DFT results

r2SCAN gives the (0001) face of Ti4Nb2HgB10O2 (P-6m2) a surface formation energy of 0.2 J m⁻².